DFT results

* TiCoNiZn(100) surface (space group I-4m2), d_slab = 5.8 Å: r²SCAN+rVV10 mean density of states in a window of roughly ±0.2 eV centred on E_F 0.956 states/eV per atom
* Hf2NbTi2C5 (space group R-3m), neutral Ti vacancy (V_Ti), 40-atom cell, μ_i = μ_i(pure element): DFT (r2SCAN) formation enthalpy 8.37 eV
* Pb3TiO5 (space group P2_1): hybrid DFT (HSE06) calculated widest band gap in the vicinity of the Fermi level 3.602 eV, calculated HOMO-LUMO gap 3.602 eV
* GeBi2Te4 (space group R-3m), Au substituting for Ge (Au_Ge), substituted fraction x = 1/4: hybrid DFT (HSE06) (remark: doubtful: it includes the strain energy of another functional's geometry) substitutional energy 0.82 eV
* MgNb2Ir3 (space group P4/mmm), neutral Ir-on-Mg antisite defect (Ir_Mg), 24 atoms per supercell: DFT (r2SCAN) mean density of states in a window of roughly ±0.4 eV centred on E_F 0.877 states/eV per atom
* Rb2Hg2SnI4(101) surface (space group I4/mmm), d_slab = 12.5 Å: hybrid DFT (HSE06) average nearest-neighbor distance 3.255 Å, film thickness measured between the outermost atomic centers 10.17 Å, minimum interatomic distance 3.013 Å
* TlCoCl3(10-10) surface (space group P6_3/mmc), d_slab = 17.6 Å: DFT (PBEsol) total magnetic moment per atom 0.60 μB per atom
* NiSe2V2O10 (space group P-1): DFT (LDA) maximum local spin moment 1.420 μ_B
* Ag2In2Sn (space group P4/mbm), (101) surface, 7.6 Å film: DFT (PBEsol) (remark: doubtful) mean density of states in a window of roughly ±0.2 eV centred on E_F 0.382 states/eV per atom
* Ti2Ru3Ga (space group P4/mmm), (110) surface, 8.6 Å film: HSE12s (remark: doubtful: it includes the strain energy of another functional's geometry) γ_surf 2.77 J/m²
* Mn2Ni4Zn3 (space group C2/m), (110) surface, 9.9 Å film: hybrid DFT (HSE06) mean density of states in a window of roughly ±0.2 eV centred on E_F 0.292 states/eV per atom, spin polarization P close to the Fermi level -16.53 %, maximum local spin moment 4.260 μ_B
* CrMn2Si (space group Fm-3m): TM mean density of states in a window of roughly ±0.4 eV centred on E_F 0.766 states/eV per atom
* Si3GeS8 (space group P1): rVV10 formation energy from the elements -0.67 eV atom⁻¹
* SrCuO2 (space group Cmcm), Al substituting for Cu (Al_Cu), substituted fraction x = 1/8: hybrid DFT (HSE06) (remark: doubtful: it includes the strain energy of another functional's geometry) substitutional energy -4.58 eV
* InAlBP3(010) surface (space group Imm2), d_slab = 9.2 Å: DFT (LDA) (remark: doubtful: it includes the strain energy of another functional's geometry) γ_surf 0.88 J/m²
* Ti2TaSi6 (space group C222), (001) surface, 13.1 Å film: DFT (r2SCAN) work function Φ 3.85 eV